Calculated properties

substitutional defect Os_Mo in an unsupported 2H-MoSe$_{2}$ sheet one monolayer thick / rev-vdW-DF2 (remark: a lower bound, as the guest's own compounds aren't counted; not checked against measurements) / formation energy E$_{f}$ of the neutral defect in the Mo-rich limit, relative to hcp Os: 2.82 eV / formation energy E$_{f}$ of the neutral defect in the Se-rich limit, relative to hcp Os: 0.97 eV
bare amorphous InGaZnO4, Mo atom (bonded to 6 C) of intact adsorbed Mo(CO)6, coverage 0.86 per nm² / r²SCAN on r²SCAN+rVV10 geometries (remark: one small patch, and a learned potential made the glass) / ground-state Bader charge of Mo: 1.41 e / final-state Bader charge of Mo, including the core-hole charge: 1.13 e / core-hole-induced increase in the adsorbate's Bader electron count (overestimates CT): 0.08
a-In-Zn-O (In:Zn = 1:5) containing an H_i defect, in charge state -1, bonded as H–O(Zn)3 with O–Zn distances 1.96, 2.00, 2.21 Å, next O 1.85 Å from H / r²SCAN (remark: a learned potential made the glass; this method's wavenumbers just missed their lab check) / harmonic ν(O-H): 3479 cm-1 / d(O–H): 0.976 Å / net atomic charge of H from Bader analysis: 0.58 e
amorphous InGaO_x (In/Ga = 1/1), O atom (neighbours Ga at 1.87 Å (which has 4 O), In at 2.10 Å (6 O), In at 2.11 Å (6 O); H at 2.11 Å; 2.11 Å from the defect) at interstitial H (charge 0; as H on metal; nearest metals Ga at 1.9 Å, Ga at 2.5 Å, In at 2.7 Å, Ga at 2.7 Å and In at 2.7 Å) / LAK on r²SCAN geometries (remark: a learned potential made the glass; this form is never the stable one in HSE06) / oxygen-17 isotropic hyperfine coupling (HFC): -46.0 MHz / smallest-magnitude principal value of the ¹⁷O hyperfine tensor: -16.0 MHz / oxygen-17 principal hyperfine parameter A of intermediate magnitude: -17.0 MHz / ¹⁷O hyperfine coupling A$_{zz}$ (largest-magnitude principal value): -106 MHz
free-standing (110) slab of polar orthorhombic (Pca21) ZrO$_{2}$ with 8 cation layers, polar c axis, coverage of 1 HF per 37 Å² on each face / one-shot HSE06 on r²SCAN+rVV10 orbitals and geometries (remark: not checked against measurements) / surface energy per unit area (mean of both faces, relative to the crystal and free HF at 0 K): 0.40 J/m^2 / E$_{rel}$ w.r.t. monoclinic P21/c bulk and HF(g) at 0 K: 178.4 meV per cation / bulk energy difference ΔE, parent phase minus monoclinic (P21/c) phase: 62.4 meV per cation / ΔE per adsorbed HF with respect to the clean film (negative when adsorption is favored): -2.625 eV
solution-phase reaction Ti(OH)$_{3}$(NHTi(OH)$_{3}$) + H$_{3}$PO$_{4}$ = Ti(OH)$_{3}$(OP(O)(OH)$_{2}$) + Ti(OH)$_{3}$(NH$_{2}$) (as written, in water), 1 M in pure H2O, no dissociation, no explicit solvent waters / r²SCAN-D4/SMD//B3LYP-D4 (remark: checked against only a few measurements) / reaction free energy at 25 °C: -88.6 kJ mol⁻¹
amorphous SiO2 with 4.1 OH per nm², (cyclopentadienyl)tris(dimethylamido)hafnium adsorbed on a full inhibitor layer of butanoic acid (bound by nPrCOOH + OH* → C4H7O2* + H2O; 3.4 per nm²), less one molecule per cell,, 1.45 nm² cell / HSE06-D3(BJ)//r²SCAN+rVV10 (remark: not checked against measurements; one patch of a glass that a learned potential made; the slab has a lower form) / molecular adsorption energy, E(surface + molecule) − E(surface) − E(molecule): -1.20 eV
amorphous phase of In-Ga-Zn-O with 3:2:1 cation stoichiometry, H atom (neighbours In at 1.79 Å (which has 4 O), Zn at 1.92 Å (4 O); nearest O at 2.52 and 2.75 Å) at an O vacancy holding two H (charge +2; as one H on metal and a hydroxyl; the missing O was bonded to 2 In and 1 Zn; nearest metals In at 1.9 Å, Zn at 2.3 Å, In at 2.6 Å, Ga at 2.9 Å and Ga at 3.3 Å) / r²SCAN (remark: such values missed their lab check, which had only other elements; a learned potential made the glass) / ²H quadrupole coupling constant C_Q: 0.065 MHz / quadrupole asymmetry parameter η: 0.12
cubic tungsten (Im$\bar{3}$m), hydrogen atoms inserted at random interstitial positions, 12.0 defects per 100 lattice sites / LDA on PBEsol geometries / N(E$_{F}$): 0.53 states/(eV atom)
CuInP2S6-type monolayer of CuInP2Se6, relaxed from a polar start, dipole pointing up / r²SCAN+rVV10 (remark: not checked against measurements; another form is lower than the polar one) / computed VBM–CBM gap: 1.41 eV
Si vacancy on Ni/Si-terminated fluorite NiSi2(331), unreconstructed, termination with the lowest surface energy / GGA-PBEsol (remark: the same calculation in r2SCAN missed its lab check on pure metals' adatoms; this ideal face wouldn't be stable in equilibrium) / migration barrier parallel to [$\bar{1}$10]: 1.05 eV / diffusion barrier E$_{m}$ perpendicular to [$\bar{1}$10]: 1.59 eV
4H-SiC (P63mc) with As on 2.78% of the C sites (1.3×10²¹ cm⁻³), periodic array of neutral dopants, site beside 4 Si (hexagonal), at the undoped r2SCAN lattice, site symmetry 3m, no spin-orbit coupling / LAK on r²SCAN geometries (remark: the same calculation in HSE06 missed its lab check; another form is close in energy, and other methods may prefer it) / optical effective mass m*$_{opt}$ from rigidly filling the undoped host's conduction band with as many electrons: 0.456 m₀ / unscreened plasma energy of the undoped host in the rigid-band approximation at the same electron concentration: 2.02 eV
tetragonal Ta$_{3}$Be$_{2}$ (P4/mbm), (001) surface orientation, [100] transport direction, no grain boundaries, purely diffuse surface scattering / r²SCAN + a Boltzmann size-effect model (remark: not checked against measurements; its bulk resistivity comes from a calculation that missed its lab check; the phonons aren't converged) / resistivity of a 5 nm wide square wire at 295 K: 65.0 micro-ohm cm / resistivity of a 10 nm wide square wire at 295 K: 51.0 micro-ohm cm / resistivity of a 20 nm wide square wire at 295 K: 44.3 micro-ohm cm
EtCp adsorbed on Al/Ir-terminated IrAl(110) / RPBE//rev-vdW-DF2 (remark: the same calculation in rev-vdW-DF2 missed its lab check) / formation energy relative to CH$_{4}$(g) and H$_{2}$(g): 7.92 eV
aluminum nitride, boron diffusing interstitially, path: the lowest for long-range travel within one plane, charge +3 / r²SCAN (remark: not checked against measurements) / diffusion barrier: 1.11 eV / migration volume (positive if pressure raises the barrier): 1.4 Å^3 / strain derivative of the migration barrier for biaxial strain in the (001) plane (tensile positive): -103 meV/% / lowest (signed) strain coefficient of the migration energy among orientations, under uniaxial tension along [100]: -67 meV/% / upper limit over orientations of the slope of hopping barrier versus tensile strain, uniaxial loading along [100]: 15 meV/%
a stack of MoS2, WS2 and MoS2 (bottom to top) in AbA BcB CbC stacking, sites lettered from the bottom, anions in capitals, strained to a common lattice / DFT-LDA (remark: not checked against measurements; the LDA lacks long-range dispersion) / E$_{b}$ per interface: 12.51 meV/Å^2